Simulation summary

compound	symmetry	case	functional	result
A15 Nb<sub>3</sub>Si	-	Cd-for-Si substitution, 1/8 substitution	r2SCAN	D(E) averaged from about 0.4 eV below to about 0.4 eV above E<sub>F</sub> 1.024 states/eV per atom
Hf5FeSb2	C2/c	Mo substituting for Fe, 1 in 4	HSE06	D(E) averaged from about 0.4 eV below to about 0.4 eV above E<sub>F</sub> 0.599 states/eV per atom
cubic AlLa<sub>3</sub>O	Pm-3m, No. 221	-	WC	D(E) averaged from about 0.4 eV below to about 0.4 eV above E<sub>F</sub> 0.685 states/eV per atom
orthorhombic Nb<sub>5</sub>Te	Cmmm, No. 65	-	HSE12s	D(E) averaged from about 0.4 eV below to about 0.4 eV above E<sub>F</sub> 0.566 states/eV per atom
ZrPt6Cu	P4/mmm	-	PBEsol	D(E) averaged from about 0.4 eV below to about 0.4 eV above E<sub>F</sub> 0.769 states/eV per atom
tetragonal Pd<sub>9</sub>MnTi<sub>2</sub>	P4/mmm, No. 123	-	r2SCAN	D(E) averaged from about 0.4 eV below to about 0.4 eV above E<sub>F</sub> 0.524 states/eV per atom; electron spin polarization in an energy window around E<sub>F</sub> 4.10 %; largest local spin magnetic moment μ<sub>spin</sub> 4.313 μ_B
Nb2CrRuN2	P4mm	-	r2SCAN	D(E) averaged from about 0.4 eV below to about 0.4 eV above E<sub>F</sub> 0.671 states/eV per atom
Zr2WMoC4	P2/m	neutral W-on-Mo antisite, 32-atom cell	r2SCAN+D3(BJ)	D(E) averaged from about 0.4 eV below to about 0.4 eV above E<sub>F</sub> 0.285 states/eV per atom